Task: estimate the r2SCAN result for Cd on Si's site in 4H-SiC (P63mc) (4H polytype, hexagonal (h) Si site, charge -2).
Answer: Cd self-force constant along the softest principal axis 15.9 eV/Å², intermediate principal on-site spring constant k_mid of cadmium 16.2 eV/Å² and Cd self-force constant along the stiffest principal axis 16.2 eV/Å²